Calculated properties

With r²SCAN, we obtain for the (10-11) surface of hexagonal-diamond Ge (P63/mmc) (10.7 Å film, hydrogen-capped) a computed Eg of 0.92 eV.